Computed values

Mo(110) with half a monolayer of O adsorbed at three-fold hollows in a (2×1) pattern, surface Mo atom (bonded to O and 10 Mo, and to O of the adsorbate; 1.1 Å below the adsorbate-free surface's top heavy atom; one of 2 alike) beside intact adsorbed Si(OEt)4, adsorbed at a surface density of 0.89 × 10¹⁴ per cm²
functional: r2SCAN+rVV10
remark: at best metastable, as a reacted form is lower
d(Mo–O): 2.07 angstrom
shortest Mo–Mo bond: 2.60 angstrom
longest Mo–Mo bond length: 3.19 angstrom
distance from surface Mo to the bonded O atom of the adsorbate: 2.51 angstrom